First-principles data

Crystal & Space group & Theory & Volume [Å³ per atom] \\
\hline
ordered W$_{0.875}$Mo$_{0.125}$ & Pm$\bar{3}$, cubic & PBE & 16.4 \\